Calculated properties

* amorphous SiCN:H with a hydrogen content of 39 at.% (simulation cell Si₃₆N₂₂C₂₈H₅₄), reaction Si-N + H2O → Si-OH + H-N of one molecule with one Si-N bond, at one 1.77 Å bond picked for a low transition state, with the attacked Si bonded to 2 N and 2 C, and the leaving N to 1 H and 2 Si at angles of 116° and 118° to the bond, in the product: r²SCAN+rVV10 (remark: the glass is a bond-switching model) distance between the attacked Si and the leaving N 3.08 Å, d(Si–O) between the attacked atom and the O from the molecule 1.64 Å, distance between the O of the molecule and the transferred H 2.54 Å, distance between the leaving N and the transferred H 1.02 Å